monoclinic Pb3Hg3SeTe2S3 (Cm) was studied in r²SCAN, where its ΔE_mix vs. Cm Pb3Hg3SeTe5 and Cm Pb3Hg3SeS5 equals 35.62 meV per atom.
Within MS0, monoclinic Pb3Hg3SeTeS4 (Cm) (remark: doubtful: it includes the strain energy of another functional's geometry) is found to have a ΔE_mix vs. Cm Pb3Hg3SeTe5 and Cm Pb3Hg3SeS5 of 24.35 meV per atom.